First-principles data

* LaCr(PO4)2 (space group #147): r2SCAN+U computed energy band gap 3.8 eV
* Ba10TiRu4O20 (space group #42): HSE computed energy band gap 0.0 eV